First-principles data

Ba on Hf's site next to a vacancy of O in monoclinic HfO2 (P21/c) (charge -3, spin 1/2, on the O site with 3 Hf at a mean 2.08 Å, about C1 symmetry, nucleus: O with 4 Hf at 2.13 to 2.23 Å, 5.32 Å from the atom with the most spin) was studied in hybrid DFT (HSE06), where its ¹⁷O HFC principal value Aii (lowest in magnitude) equals -7.55 MHz, its intermediate-magnitude principal value of the ¹⁷O hyperfine tensor equals -7.94 MHz, its oxygen-17 hyperfine interaction tensor eigenvalue farthest from zero equals -10.1 MHz and its core-polarisation term of the isotropic ¹⁷O HFCC equals 0.31 MHz. O_i-Ga_Al in α-aluminum(III) oxide (charge +1, spin 1/2, about C1 symmetry, nucleus: O with 4 Al at 1.85 to 2.05 Å, 2.26 Å from the atom with the most spin) was studied in hybrid DFT (HSE06), where its ¹⁷O HFC principal value Aii (lowest in magnitude) equals -6.53 MHz, its intermediate-magnitude principal value of the ¹⁷O hyperfine tensor equals -6.75 MHz, its oxygen-17 hyperfine interaction tensor eigenvalue farthest from zero equals -66.1 MHz and its core-polarisation term of the isotropic ¹⁷O HFCC equals 16.3 MHz.